A freestanding 0.68-nm-thick (111)-oriented thin film of ScAl in Pm3̄m (7 atomic planes thick, aluminum outermost on each side) was studied in RPBE on rescaled r2SCAN geometries (remark: not checked against measurements), where its excess energy with respect to bulk at 0 K with metallic aluminum as the reference for surplus atoms equals 0.485 eV atom⁻¹ and its excess energy normalised by nominal surface area (T = 0 K, extra atoms referred to aluminum metal) equals 1.35 J/m².

Within r2SCAN, a freestanding 1.41-nm-thick (100)-oriented thin film of Mo₃Si in Pm3̄n (slab of 11 atomic layers ending in molybdenum/silicon planes on both sides) (remark: not checked against measurements) is found to have an E − E_bulk per atom (0 K, μ of excess atoms set to that of diamond-cubic Si) of 0.311 eV atom⁻¹ and an E_excess/A_nominal at 0 K (surplus atoms vs. diamond Si) of 2.40 J/m².

Within RPBE on rescaled r2SCAN geometries, a freestanding 0.98-nm-thick (0001)-oriented thin film of Ta₂N in P3̄m1 (6-atomic-layer slab, Ta-terminated on both sides, unrelaxed spacing of 1.26 Å to the subsurface N layer) (remark: not checked against measurements) is found to have an energy ΔE above the bulk crystalline phase (T = 0 K) of 0.487 eV atom⁻¹ and an excess energy per unit nominal surface area at 0 K of 2.80 J/m².

Within PBEsol on rescaled r2SCAN geometries, an unsupported Ø 0.43 nm nanowire with [111] axial orientation, made of HfN in Fm3̄m (10 atoms per unit cell, composition Hf₅N₅) (remark: not checked against measurements) is found to have an energy ΔE above the bulk crystalline phase (T = 0 K) of 2.048 eV atom⁻¹ and an excess energy per unit nominal surface area at 0 K of 3.13 J/m².

Within RPBE on rescaled r2SCAN geometries, a freestanding 1.31-nm-thick (0001)-oriented thin film of TaSi₂ in P6₂22 (6-layer slab) (remark: not checked against measurements) is found to have an energy ΔE above the bulk crystalline phase (T = 0 K) of 0.307 eV atom⁻¹ and an excess energy per unit nominal surface area at 0 K of 2.19 J/m².

An unsupported Ø 0.81 nm nanowire with [100] axial orientation, made of Al₃Zr in I4/mmm (D0₂₃ structure, 12 atoms per repeat unit, composition Al₉Zr₃) was studied in r2SCAN (remark: not checked against measurements; magnetic here, unlike the bulk, perhaps spuriously), where its energy ΔE above the bulk crystalline phase (T = 0 K) equals 1.068 eV atom⁻¹ and its excess energy per unit nominal surface area at 0 K equals 2.02 J/m².

Within r2SCAN, a freestanding 1.47-nm-thick (100)-oriented thin film of Cu₃Al in Pmmn (a shorter than b, 7 atomic layers) (remark: not checked against measurements) is found to have an energy ΔE above the bulk crystalline phase (T = 0 K) of 0.153 eV atom⁻¹ and an excess energy per unit nominal surface area at 0 K of 1.49 J/m².